Computed values

[DFT (r2SCAN)] rhombohedral Ca2 Cu3 Si1 in R-3m: hyperbolic window width = 0.00 eV, avg. Im ε_inter for λ from 800 to 2500 nm = 42
[DFT (r2SCAN)] orthorhombic Pt1 Sc2 Si1 in Amm2: hyperbolic window width = 0.45 eV, avg. Im ε_inter for λ from 800 to 2500 nm = 28
[r2SCAN+rVV10] Ag5Br4F2 in C2/m: hyperbolic window width = 0.66 eV, avg. Im ε_inter for λ from 800 to 2500 nm = 3.3
[DFT (r2SCAN)] YRhPt2Si2 in P-3m1: hyperbolic window width = 0.12 eV, avg. Im ε_inter for λ from 800 to 2500 nm = 20
[DFT (r2SCAN)] orthorhombic Ba1 Pd2 Sn5 in Immm: hyperbolic window width = 0.00 eV, avg. Im ε_inter for λ from 800 to 2500 nm = 45
[DFT (r2SCAN)] hexagonal Cu1 Ga2 Pd1 Ti2 in P-6m2: hyperbolic window width = 0.00 eV, avg. Im ε_inter for λ from 800 to 2500 nm = 26
[DFT (r2SCAN)] orthorhombic Ag1 Cu1 Y2 in Amm2: hyperbolic window width = 0.00 eV, avg. Im ε_inter for λ from 800 to 2500 nm = 39
[DFT (r2SCAN)] tetragonal Cu4 Ga3 La2 Mg1 in P-4m2: hyperbolic window width = 0.00 eV, avg. Im ε_inter for λ from 800 to 2500 nm = 44
[DFT (r2SCAN)] tetragonal Ag3 Ga4 La2 Zn1 in P-4m2: hyperbolic window width = 0.00 eV, avg. Im ε_inter for λ from 800 to 2500 nm = 31
[DFT (r2SCAN)] orthorhombic Nb14 Pt1 Rh1 in Cmmm: hyperbolic window width = 0.00 eV, avg. Im ε_inter for λ from 800 to 2500 nm = 69
[DFT (r2SCAN)] tetragonal Ca2 Mg1 P3 Pt7 in I-4m2: hyperbolic window width = 0.00 eV, avg. Im ε_inter for λ from 800 to 2500 nm = 37
[DFT (r2SCAN)] YTaN2 in R-3m: hyperbolic window width = 0.10 eV, avg. Im ε_inter for λ from 800 to 2500 nm = 35
[DFT (r2SCAN)] tetragonal Ir1 Li2 Mg2 Ni1 Sn2 in P-4m2: hyperbolic window width = 0.00 eV, avg. Im ε_inter for λ from 800 to 2500 nm = 16
[r2SCAN+rVV10] tetragonal Sb (antimony) in I4_1/amd: hyperbolic window width = 0.00 eV, avg. Im ε_inter for λ from 800 to 2500 nm = 35
[DFT (r2SCAN)] LaZnIn4 in P21/m: hyperbolic window width = 0.00 eV, avg. Im ε_inter for λ from 800 to 2500 nm = 59
[DFT (r2SCAN)] monoclinic Au2 Ca8 Rh1 in C2/m: hyperbolic window width = 0.00 eV, avg. Im ε_inter for λ from 800 to 2500 nm = 27
[DFT (r2SCAN)] hexagonal Ag1 Al3 La2 in P6_3/mmc: hyperbolic window width = 0.00 eV, avg. Im ε_inter for λ from 800 to 2500 nm = 43
[DFT (r2SCAN)] triclinic Ga1 Sr1 in P-1: hyperbolic window width = 0.00 eV, avg. Im ε_inter for λ from 800 to 2500 nm = 22
[DFT (r2SCAN)] D022 TaPd3: hyperbolic window width = 0.00 eV, avg. Im ε_inter for λ from 800 to 2500 nm = 12
[DFT (r2SCAN)] tetragonal Mg1 Sr1 Zn3 in P4_2/mmc: hyperbolic window width = 0.00 eV, avg. Im ε_inter for λ from 800 to 2500 nm = 24
[DFT (r2SCAN)] monoclinic Ca1 Cu1 Ga1 Mg1 in C2/m: hyperbolic window width = 0.00 eV, avg. Im ε_inter for λ from 800 to 2500 nm = 37
[DFT (r2SCAN)] Y2Pt3AgGa4 in P-4m2: hyperbolic window width = 0.00 eV, avg. Im ε_inter for λ from 800 to 2500 nm = 46
[DFT (r2SCAN)] monoclinic Ba1 Cu3 Zn1 in P2_1/m: hyperbolic window width = 0.00 eV, avg. Im ε_inter for λ from 800 to 2500 nm = 32
[DFT (r2SCAN)] TiAl5 in P6322: hyperbolic window width = 0.00 eV, avg. Im ε_inter for λ from 800 to 2500 nm = 58